First-principles data

Formula	Case	Functional	Remark	¹⁷O NMR quadrupolar coupling parameter C_Q [MHz]
low-density non-crystalline InGaZnO<sub>4</sub> (mass density 4.75 g/cm³)	O atom (bonded to 2 Ga and 1 Zn; 2.99 Å from the defect) at an O vacancy holding one H (charge -1; as H on metal; the missing O was bonded to 1 In, 1 Ga and 1 Zn; nearest metals In at 2.0 Å, Zn at 2.0 Å, Ga at 2.0 Å, Ga at 3.0 Å and Zn at 3.7 Å)	LAK on r2SCAN geometries	such values missed their lab check; a learned potential made the glass; it may ionize in a larger cell; metals trap two of the electrons, and in HSE06 such forms are almost never as stable as charge +1	4.61